Simulation summary

HSE06 gives NaLa(CO3)2 in Pmc21 an energy of formation of -2.24 eV per atom. r2SCAN+rVV10 gives PbPd2O6 in P-31m a net moment of 0.00 μB per atom.